First-principles data

DFT-r2SCAN run on aluminum antimonide, point defect Niᵢ, charge state q = 0 finished: d_Ni–Al (3 nearest Al) = 2.51 Å, radial force constant kr between Ni and each of its 3 nearest Al neighbours = 1.4 eV/Å², d_Ni–Sb (3 nearest Sb) = 2.61 Å, radial force constant kr between Ni and each of its 3 nearest Sb neighbours = 2.6 eV/Å²